DFT results

compound, space group, system, theory, result, experiment
LaGa, C2/m, -, r2SCAN+rVV10, bulk modulus B0 35 GPa, -
Pd4Au3, R-3m, -, DFT-r2SCAN, formation energy -0.01 eV atom⁻¹, -
Ag2GaAlO4, P2/m, -, DFT-r2SCAN, bulk modulus B0 167 GPa, -
Ni5Si2, P4/mmm, -, DFT-r2SCAN, volume per atom 11.1 A^3/atom, -
Zr5N2(301), C2/c, -, DFT-PBEsol, γ_surf 2.24 J m⁻², -
Na3AsSe3, P2_13, -, r2SCAN+rVV10, theoretical bandgap 2.34 eV, -
Sc2Zr3Ge4, Pnma, (011) surface, DFT-r2SCAN, γ_surf 1.56 J m⁻², -
Hf15SnO32, P1, -, DFT-r2SCAN, flatness of the crystal's equilibrium form 1.12; fraction of the Wulff shape covered by the predominant {hkl} family 27 %; ECS sphericity 0.875, -
Pd5Ga3, Pbam, -, DFT-PBEsol, formation energy -0.67 eV atom⁻¹, -
ZrTaBe4, P6/mmm, -, DFT-r2SCAN, shear modulus G 128 GPa; modulus of elasticity in tension 296 GPa, -
LaMgGa(20-21), P-62m, -, DFT-r2SCAN, γ_surf 1.05 J m⁻², -
stannite Cu2ZnSiTe4, -, -, "a learned potential, on slabs that it relaxed and DFT didn't", "Wulff-averaged surface energy from slabs optimized by a machine learning interatomic potential without DFT relaxation 0.54 J m⁻²; percentage area of the dominant form in the equilibrium habit, from slabs optimised with a machine-learned interatomic potential and not DFT 34 %; flatness of the equilibrium crystal shape from slabs relaxed with a machine-learning potential rather than DFT 1.2; equilibrium morphology elongation (slabs optimised with an ML potential, not with DFT) 1; Wulff particle sphericity Ψ (surface slabs relaxed by a machine-learning force field, not DFT) 0.951", -
Cd3ZnS4(102), I-42m, -, r2SCAN+rVV10, γ_surf 0.60 J m⁻², -
C14 FeBe2, -, -, DFT-r2SCAN, minimum site-exchange energy of two unlike atoms 2.12 eV, -
V3W2Mo, P-3m1, -, DFT-r2SCAN, volume per atom 14.4 A^3/atom, -
Pt2NiGe, Fmmm, -, DFT-r2SCAN, shear modulus G 62 GPa; modulus of elasticity in tension 169 GPa, -
Bi23Ge2AsO40, P1, -, r2SCANh, theoretical band gap with SOC 3.30 eV; crystal density 8.97 g/cm³; formation energy ΔEcp relative to the most competing phases 5 meV per atom, -
AlHf4N3, P63/mmc, -, revTPSS, net spin moment 0.00 μ_B/atom, -
La27Ir17Si, P1, (101) surface, DFT-r2SCAN, γ_surf 0.77 J m⁻², -
YCuGa3, I-4m2, -, DFT-r2SCAN, formation energy -0.53 eV atom⁻¹, -
Cd7ZnTe8, F-43m, -, DFT-r2SCAN, electronic part of the relative permittivity at the r²SCAN level 7.56, -
SrIn2P2, P63/mmc, -, r2SCAN+rVV10, crystal density 4.83 g/cm³; formation energy ΔEcp relative to the most competing phases -72 meV per atom; energy of cohesion 3.65 eV atom⁻¹, -
Sr2CaRh, Pnma, -, DFT-r2SCAN, net spin moment 0.00 μ_B/atom, -
Y5Bi3, P6_3/mcm, -, r2SCAN+rVV10, formation energy -0.89 eV atom⁻¹, -
Mn3Ir, P6_3/mmc, compare: elements, RPBE, Eg (RPBE) 0.00 eV, "Mn3Ir (L12 (AuCu3 type), Pm-3m): band gap = 0 eV (metallic, no gap)"
antifluorite Li2O(110), -, -, r2SCAN+rVV10, ionization potential (semilocal DFT) 5.04 eV; semilocal EA -0.67 eV, -
Mg3CdS4, Pmn2_1, -, DFT-r2SCAN, shear modulus G 20 GPa; modulus of elasticity in tension 54 GPa, -
Sr3Co(CN)3, P63/m, -, r2SCAN+rVV10, formation energy -0.76 eV atom⁻¹, -
BiZrO4(111), P2/c, -, DFT-r2SCAN, γ_surf 0.72 J m⁻², -
MgCdTeS, P3m1, -, "r2SCAN+rVV10, harmonic", "lowest Γ-point optical phonon frequency (r2SCAN, negative if imaginary) 51 cm^-1; highest optical phonon frequency at the Gamma point calculated with r2SCAN without LO/TO splitting 280 cm^-1; softest cell-doubling zone-boundary phonon in r2SCAN (imaginary frequencies given as negative) 24 cm^-1; largest imaginary phonon frequency (r2SCAN, given as negative, 0 if none) 0 cm^-1; highest frequency in the r²SCAN phonon dispersion 319 cm^-1; average phonon frequency ⟨ω⟩ calculated with r2SCAN 162 cm^-1", -
Ga2Te3(010), Cc, -, DFT-r2SCAN, "Ead (intact CH4, r2SCAN) -0.10 eV", -
AgBiO2, P2_1/m, -, DD-RSH-CAM with spin-orbit coupling, theoretical bandgap 2.78 eV, -